Simulation summary

When Ca2ScSbO6 [Fm-3m, #225] is calculated with r²SCAN-L (remark: doubtful), the hole mass (harmonic mean over directions) is 1.219 m_e. When ScSb3Se4Te2 [Pm] is calculated with LDA, the hole mass (harmonic mean over directions) is 0.202 m_e. We ran r²SCAN on MgPdO3 [R-3, #148] and found that its hole mass (harmonic mean over directions) is 3.044 m_e, its shear modulus (Hill average) is 81.27 GPa, its Young's modulus (Hill average) is 211.1 GPa, its elastic constant C11 is 299.8 GPa, its elastic constant C12 is 133.4 GPa and its elastic constant C13 is 120.2 GPa. We ran GGA-PBEsol on LaSeO3F [P-1] and found that its hole mass (harmonic mean over directions) is 1.976 m_e, its shear modulus (Hill average) is 14.47 GPa, its Young's modulus (Hill average) is 38.54 GPa, its Poisson's ratio (Hill average) is 0.331 and its longitudinal speed of sound in a polycrystal is 3.729 km/s. When NaF3 [R-3m] is calculated with HLE17 (remark: doubtful), the hole mass (harmonic mean over directions) is 6.756 m_e. We ran r²SCAN+D3(BJ) on TiP2O6F2 [P-3] (remark: doubtful) and found that its hole mass (harmonic mean over directions) is 3.669 m_e. We ran LDA on CsInBr3 [P-1, #2] (remark: doubtful) and found that its hole mass (harmonic mean over directions) is 2.209 m_e. When Ca6VS7O [I4mm, #107] is calculated with GGA-PBEsol, the hole mass (harmonic mean over directions) is 2.360 m_e, the largest spin moment on one atom is 0.736 μB and the energy of mixing from Ca6VO8 and Ca6VS8 in the Fm-3m structure is 13.97 meV/atom. When Al2Ga4Te3S3 [Cm, #8] is calculated with rev-vdW-DF2, the hole mass (harmonic mean over directions) is 0.483 m_e. When Na5LiO6 [R32, #155] is calculated with r²SCAN, the hole mass (harmonic mean over directions) is 2.890 m_e. We ran SCAN+rVV10 on a sheet of WMoS3Se [C2/m] (1 layer) (remark: doubtful) and found that its hole mass (harmonic mean over directions) is 0.467 m_e. When GaSe2 [P-1, #2] is calculated with r²SCAN+D3(BJ), the hole mass (harmonic mean over directions) is 1.694 m_e. When Al2NP [Pmc21, #26] is calculated with HLE17, the hole mass (harmonic mean over directions) is 0.552 m_e. We ran r²SCAN on Sc6InGaN8 [C2, #5] and found that its hole mass (harmonic mean over directions) is 0.587 m_e and its energy of mixing from Sc3InN4 and Sc3GaN4 in the C2/c structure is 7.708 meV/atom. When Al2SiO5 [Cmcm] is calculated with r²SCAN, the hole mass (harmonic mean over directions) is 2.045 m_e. We ran GFN1-xTB (tight binding) on CuAgCdI4 [C2, #5] and found that its hole mass (harmonic mean over directions) is 0.841 m_e and its energy of mixing from Ag2CdI4 and Cu2CdI4 in the I-42m structure is -7.599 meV/atom.